First-principles data

[r²SCAN+U] MnZnF4 (P2_1/c): conduction-band effective mass at 6° from [101] = 0.48 m_e, conduction-band effective mass at 6° from [10−1] = 0.51 m_e, electron effective mass along the b axis = 0.52 m_e
[r²SCAN+rVV10] C15H6BrNO3 (P-1): electron effective mass at 2° from the a axis = 1.4 m_e, conduction-band effective mass at 13° to the b direction = 4.1 m_e
[r²SCAN+rVV10] SnAgSbTe3 (P2_1/m): electron effective mass at 18° from the a axis = 0.17 m_e, electron effective mass along the b axis = 0.30 m_e, electron effective mass along a direction 18° from the reciprocal axis c* = 0.64 m_e
[r²SCAN] Ag2Se2O7 (P2_1/c): electron effective mass along the b axis = 0.41 m_e, conduction-band effective mass at 6° from [101] = 0.42 m_e, conduction-band effective mass at 15° from [10−1] = 0.48 m_e
[r²SCAN] CdSiO3 (C2/c): electron effective mass along a direction 30° from the reciprocal axis c* = 0.35 m_e, electron effective mass along the b axis = 0.41 m_e, conduction-band effective mass at 5° from [10−1] = 0.44 m_e
[r²SCAN] MgB4O7 (Cmcm): conduction-band effective mass along c = 0.52 m_e, electron effective mass along [100] = 0.56 m_e, electron effective mass along the b axis = 0.78 m_e
[r²SCAN] Mo12Hf3PbK10O48 (R-3): electron effective mass in the ab plane = 7.3 m_e
[r²SCAN] Ca3BCNBr2 (Pnma): electron effective mass along the b axis = 0.60 m_e, electron effective mass along [100] = 0.99 m_e, conduction-band effective mass along c = 1.6 m_e
[r²SCAN+rVV10] Cu2Ga2Se7Cl8 (C2/c): electron effective mass at 2° from the a axis = 1.5 m_e, electron effective mass along a direction 2° from the reciprocal axis c* = 9.8 m_e, electron effective mass along the b axis = 12 m_e
[r²SCAN+rVV10] SrNa2Cl4 (Cmcm): electron effective mass along [100] = 0.48 m_e, electron effective mass along the b axis = 0.96 m_e, conduction-band effective mass along c = 1.1 m_e
[r²SCAN+rVV10] C17H16INO2 (P21): electron effective mass along the b axis = 1.9 m_e, electron effective mass along [100] = 13 m_e
[r²SCAN+rVV10] BaCsPS4 (Pnma): electron effective mass along the b axis = 0.56 m_e, conduction-band effective mass along c = 0.65 m_e, electron effective mass along [100] = 0.90 m_e
[r²SCAN+rVV10] NpAg2Rb3Br9 (P-3m1): electron effective mass in the ab plane = 4.8 m_e, conduction-band effective mass along c = 37 m_e
[r²SCAN] ZrSiO4 (I41/amd): electron effective mass in the ab plane = 2.5 m_e, conduction-band effective mass along c = 11 m_e
[r²SCAN] NdAsO4 (I4_1/a): electron effective mass in the ab plane = 0.65 m_e, conduction-band effective mass along c = 1.0 m_e
[r²SCAN+rVV10] CrAgBaTe3 (P2_1/m): electron effective mass along the b axis = 0.52 m_e, conduction-band effective mass along c = 0.68 m_e, electron effective mass m* parallel to the reciprocal axis a* = 23 m_e